Calculated properties

orthorhombic Ag5 Cu1 Sc6 [Immm, #71], neutral Sc vacancy (next to 7 Ag, 1 Cu and 6 Sc), 24 atoms/cell; r2SCAN; average DOS within approximately ±0.4 eV of the Fermi level: 0.821 states/eV per atom